Simulation summary

hexagonal Ru (space group #194), jump of one solute Ge atom into a neighboring Ru vacancy, 2.7 Å jump with fractional vector 1, 1, 0
functional: r2SCAN + a wind-force scattering model
remark: this method missed its lab check; its sign is often wrong in transition metals
electron-wind coefficient K = Z*_wind ρ for current along the jump (negative for a push along the electron flow): 86 uOhm cm

AlRh (space group Pm-3m, cubic), Rh-site Cl
functional: DFT-r2SCAN
remark: not checked against measurements
formation energy above that of the most favorable Cl site, at the Rh-rich extreme where the formation energy of a native defect falls to zero: 1.64 eV
formation energy above that of the most favorable Cl site, at the Al-rich extreme where the formation energy of a native defect falls to zero: 0.00 eV
formation energy relative to the most stable Cl site, at the midpoint of the chemical potential range: 0.00 eV

anatase-type TiO₂ containing 2 oxygen vacancies and 4 Ti-site Sc for every 8 formula units, lowest arrangement found, stress-free, space group C2/m, the ideal anatase cell's axes a ≤ b, single domain at 0 K and fixed strain
functional: DFT-PBEsol
remark: the same calculation in r2SCAN+rVV10 missed its lab check; the anatase cell is partly reconstructed
large-signal permittivity along c over ±1 MV/cm: 18.0
polarization change ΔP along c under an applied field of 1 MV/cm: 1.50 μC/cm²
charged energy density for a c-axis field of 1 MV/cm: 0.75 J/cm³

sinoite (Si₂ON₂), C incorporated on the Si sublattice (CSi)
functional: DFT-r2SCAN
Bader charge on C for defect charge state q = 0: 1.46 e
Bader charge on C for defect charge state q = -2: 0.59 e

gas-phase reaction Te(OEt)2 → Te(OH)(OEt) + C2H4
functional: PBE0-D3(BJ)
magnitude of the imaginary vibrational frequency at the first-order saddle point: 1683 cm⁻¹
breaking C-H bond length in the transition state: 1.393 Å
breaking O-C bond length in the transition state: 1.909 Å
internuclear distance of the partially formed O-H bond in the activated complex: 1.248 Å

cubic W (space group #229), Co on W's site at the 1/2⟨111⟩ screw dislocation, Burgers vector 1/2⟨111⟩, line along ⟨111⟩, one defect per 8.2 Å of line
functional: RPBE on PBEsol geometries
remark: the same calculation in r2SCAN missed its lab check
defect–dislocation interaction energy, with attraction counted as positive: 0.70 eV

Al(EtCp)(CH3)2 adsorbed on Al-terminated RuAl(100)
functional: rev-vdW-DF2
remark: this method missed its lab check
energy of adsorption (negative = exothermic): -1.78 eV
formation energy (reference species: Al(s), CH₄(g), H₂(g)): 6.42 eV

the reaction CoH(PF3)4(g) + 1/3 Si3H8(g) → CoSi(s) + 4 PF3(g) + 11/6 H2(g)
functional: RPBE//rev-vdW-DF2
remark: this method missed its lab check, putting depositions too far uphill
electronic reaction energy ΔEr: 0.26 eV
reaction Gibbs energy at 200 °C with all gaseous species at partial pressures of 1 bar: -3.12 eV
reaction Gibbs energy at 300 °C with all gaseous species at partial pressures of 1 bar: -3.76 eV
reaction Gibbs energy at 400 °C with all gaseous species at partial pressures of 1 bar: -4.38 eV

In₂O₃:Si (Ia-3, 6.25% of In sites, [Si] = 1.9×10²¹ cm⁻³), periodic array of neutral dopants, site beside 6 O, at the undoped r2SCAN lattice, site symmetry -3, no spin-orbit coupling
functional: HSE06 on r2SCAN geometries
remark: this method missed its lab check; another form is close in energy, and other methods may prefer it
calculated band-gap change ΔEg for jellium electron doping of the pure host to the same carrier concentration: -0.203 eV
blue shift of the absorption edge of the undoped host at the same electron concentration in jellium: 1.597 eV
optical mass of the pristine host at the same free-electron density with compensating jellium: 0.428 m_0
bare plasma energy of the jellium-doped host at the same electron density: 2.48 eV

gaseous CClBr2⁻, singlet, anion of: dibromochloromethyl radical
functional: ωB97X-D3(BJ)
interatomic distance d(C-Cl): 1.840 Å
central atom–ligand distance d(C–Br): 2.038 Å
bond angle ∠(Br–C–Br): 103 °
Br–C–Cl valence angle: 103 °

a-Ga-Zn-O (cation ratio Ga:Zn = 1:5), Ga atom (neighbours O at 1.86, 1.86 and 1.87 Å; nearest metal Zn at 2.96 Å; 1.63 Å from the defect) with the most spin in its sphere at an O vacancy (charge +1; the missing O was bonded to 2 Ga and 1 Zn; nearest metals Ga at 1.6 Å, Zn at 2.0 Å, Ga at 2.9 Å, Zn at 3.0 Å and Ga at 3.4 Å)
functional: LAK on r2SCAN geometries
remark: not checked against measurements; a learned potential made the glass; the isotropic part lacks core polarization; this form is never the stable one in HSE06
a_iso for ⁶⁹Ga: 1983 MHz
⁶⁹Ga hyperfine tensor principal component with the smallest absolute value: 1909 MHz
intermediate-magnitude principal component of the gallium-69 hyperfine interaction: 1912 MHz
gallium-69 principal hyperfine parameter A of largest magnitude: 2129 MHz

layered hexagonal (held flat) Al0.83Sc0.17N with In on 8.33% of the cation sites, stress-free, one quasi-random Al36Sc8In4N48 cell
functional: DFT-r2SCAN
remark: not checked against measurements
unit-cell dimension a: 3.398 Å
unit-cell edge c: 4.301 Å